crystal & case & method & remark & energy difference from the polar phase [meV per 10-atom cell] \\
\hline
single CuInP2S6-type layer of CuGaP2S6 & high-symmetry nonpolar form, at the FE lattice parameters & r2SCAN+rVV10 & not checked against measurements & 217.36 \\
single CuInP2S6-type layer of AgScP2S6 & paraelectric reference structure, own optimized lattice constants & GGA-PBEsol & not checked against measurements; it has no polar well & 0.0 \\
single CuInP2S6-type layer of CuInP2Se6 & at +1% biaxial strain, in a form with the mobile ion in the middle plane, moved towards the other metal, on the polar form's lattice & GGA-PBEsol & not checked against measurements & 60.36 \\